DFT results

[DFT (r2SCAN)] LaTi4Pd2 (space group R-3m): cell volume per atom = 20.0 Å3/atom
[DFT (r2SCAN)] MnCoB (space group Pnma): modulus of rigidity = 129 GPa, modulus of elasticity in tension = 320 GPa